Calculated properties

Q: What does LDA (VWN) give for trigonal Al8Ca3Y in P3m1, #156?
A: The density of states within about 0.4 eV of the Fermi level is 0.534 states/eV per atom.

Q: What does optB88-vdW give for MoP4 in C2/c?
A: The energy of formation is -0.3 eV/atom.

Task: estimate the DFT-r2SCAN result for orthorhombic Ir2Mg4Sc3Y in Amm2, #38 (-1.5% biaxial strain in the (010) plane).
Answer: lowest optical phonon at the zone centre (negative if imaginary) 89.97 cm⁻¹

Task: estimate the PET-OMAD-S (machine-learned potential) result for rhombohedral SSc2Se in R3m, #160.
Answer: volume 18 Å³/atom

Q: What does SevenNet-0 (machine-learned potential) give for rhombohedral C3HfTa2V in R3m, #160?
A: The shear modulus (Hill average) is 86.92 GPa, the Young's modulus (Hill average) is 231.7 GPa, the elastic constant C11 is 362.6 GPa, the elastic constant C12 is 181.7 GPa, the elastic constant C13 is 172.7 GPa and the elastic constant C33 is 307.7 GPa.

Task: estimate the rSCAN result for rhombohedral BaBr6Ni in R-3m, #166 (remark: doubtful: it includes the strain energy of another functional's geometry).
Answer: energy of formation -1.2 eV/atom

Q: What does DFT-HSE06 give for VRuIrGa in F-43m?
A: The lowest optical phonon at the zone centre (negative if imaginary) is 198.6 cm⁻¹.

Q: What does mBJ give for tetragonal AuCuGeS4Zn in I-4, #82?
A: The hole mass (harmonic mean over directions) is 1.181 m_e.

Task: estimate the DFT-PBEsol result for Rb2MgGeTe4 in I-42m (-1.6% biaxial strain in the (100) plane) (remark: doubtful).
Answer: static permittivity 10

Q: What does DFT (LDA) give for tetragonal AgGaHg2S4 in I-42m, #121?
A: The lowest optical phonon at the zone centre (negative if imaginary) is 27.81 cm⁻¹.

Q: What does DFT-r2SCAN give for orthorhombic Al5As6In in C222, #21?
A: The lattice constant a is 5.746 Å, the lattice constant b is 17.23 Å, the lattice constant c is 5.746 Å, the density is 4.082 g/cm³ and the mean distance to the nearest neighbour is 2.473 Å.

Task: estimate the HISS+SOC result for rhombohedral MgPb3S2Se2 in R-3m, #166 (on the lattice of Pb3CdS2Se2).
Answer: calculated band gap 0.6 eV